{"formula": "Si(nPr)(OMe)3 adsorbed on amorphous SiO2 with 4.1 F per nm²", "case": "molecularly adsorbed at 0.69 per nm²", "xc": "r²SCAN+rVV10", "remark": "one small patch, and a learned potential made the glass; the surface is metastable, as it has a lower form", "adsorption-induced deformation energy of the surface [eV]": 0.08, "deformation energy of the adsorbate [eV]": 0.06, "E_int between the deformed adsorbate and surface [eV]": -0.98, "nonlocal correlation contribution to the adsorption energy (dispersion) [eV]": -0.65}